Calculated properties

* H₆MgNi₂Sc (Amm2): r2SCAN meta-GGA (remark: the magnetic order is undecided) net magnetization 0.12 Bohr magnetons per atom